optB88-vdW on rev-vdW-DF2 geometries gives an ordered monolayer of the thiol C7H8S (R-SH → RS* + ½ H2, R = benzyl) on bare Cu(111) surface (remark: not checked against measurements; without the metal adatoms that real thiolates bind; a small difference, which magnifies errors) a grafting energy per additional molecule between grafting densities of 3.64 and 4.55 nm⁻² (negative = favourable) of -1.8 eV and a grafting energy per additional molecule between grafting densities of 4.55 and 5.21 nm⁻² (negative = favourable) of 0.8 eV. r²SCAN+rVV10 predicts that an inhibitor layer of tris(dimethylamino)(methyl)silane (bound by SiMe(NMe2)3 → SiC5H15N2* + C2H6N*) on clean W(110) surface (lateral cell area: 1.48 nm²) (remark: this method missed its lab check on layers' densities and losses) has a differential adsorption reaction energy per molecule, 0 → 0.7 molecules/nm² (negative = exothermic) of -3.89 eV, a differential adsorption reaction energy per molecule, 0.7 → 1.3 molecules/nm² (negative = exothermic) of -2.68 eV and a differential adsorption reaction energy per molecule, 1.3 → 2 molecules/nm² (negative = exothermic) of 3.83 eV. rev-vdW-DF2 gives an ordered monolayer of the carboxylic acid C19H38O2 (R-COOH → RCOO* + ½ H2, R = octadecyl) on bare Ag(111) surface (remark: not checked against measurements; a small difference, which magnifies errors) a grafting energy per additional molecule between grafting densities of 3.97 and 4.63 nm⁻² (negative = favourable) of -1.6 eV and a grafting energy per additional molecule between grafting densities of 4.63 and 5.56 nm⁻² (negative = favourable) of -2.0 eV. rev-vdW-DF2 predicts that an ordered monolayer of the thiol C8H18S (R-SH → RS* + H*, R = octyl, H* on a surface anion) on bare (001) surface of the monoclinic polymorph of HfO2 (remark: not checked against measurements; a small difference, which magnifies errors; at one density or more, includes a rearrangement of the surface) has a grafting energy per additional molecule between grafting densities of 2.53 and 3.79 nm⁻² (negative = favourable) of -2.1 eV. r²SCAN+rVV10 gives an inhibitor layer of acetic acid (bound by AcOH → C2H3O2* + ½ H2) on bare Ru(0001) (1.57 nm² cell) (remark: this method missed its lab check on layers' densities and losses) a differential adsorption reaction energy per molecule, 0 → 0.6 molecules/nm² (negative = exothermic) of -1.55 eV, a differential adsorption reaction energy per molecule, 0.6 → 1.3 molecules/nm² (negative = exothermic) of -1.66 eV, a differential adsorption reaction energy per molecule, 1.3 → 2.5 molecules/nm² (negative = exothermic) of -1.73 eV, a differential adsorption reaction energy per molecule, 2.5 → 3.2 molecules/nm² (negative = exothermic) of -1.67 eV, a differential adsorption reaction energy per molecule, 3.2 → 4.4 molecules/nm² (negative = exothermic) of -1.78 eV and a differential adsorption reaction energy per molecule, 4.4 → 5.1 molecules/nm² (negative = exothermic) of -1.75 eV. rev-vdW-DF2 gives an ordered monolayer of the thiol C10H5F17S (R-SH → RS* + ½ H2, R = 1H,1H,2H,2H-perfluorodecyl) on bare TiN(100) surface (remark: not checked against measurements; a small difference, which magnifies errors) a grafting energy per additional molecule between grafting densities of 2.80 and 3.20 nm⁻² (negative = favourable) of -2.1 eV and a grafting energy per additional molecule between grafting densities of 3.20 and 3.74 nm⁻² (negative = favourable) of -1.0 eV. HSE06-D3(BJ)//r²SCAN+rVV10 gives an inhibitor layer of butanethiol (bound by BuSH → C4H9S* + H*, opening a bond of the surface) on dried amorphous SiO2 surface exposing strained Si sites (free OH density 1.4 nm⁻²) (lateral cell area: 1.45 nm²) (remark: r2SCAN+rVV10 missed its lab check on layers' densities and losses; one more molecule would fit; one patch of a glass that a learned potential made; sensitive to the site; the slab has a lower form) a differential adsorption reaction energy per molecule, 0 → 0.7 molecules/nm² (negative = exothermic) of -2.92 eV and a differential adsorption reaction energy per molecule, 0.7 → 1.4 molecules/nm² (negative = exothermic) of -1.44 eV. optB88-vdW on rev-vdW-DF2 geometries gives an ordered monolayer of the thiol C6H6S (R-SH → RS* + H*, R = phenyl, H* on a surface anion) on bare anatase TiO2(101) (remark: not checked against measurements; a small difference, which magnifies errors; at one density or more, protons moved, so the layer isn't quite the equation's product) a grafting energy per additional molecule between grafting densities of 2.58 and 3.45 nm⁻² (negative = favourable) of -0.3 eV.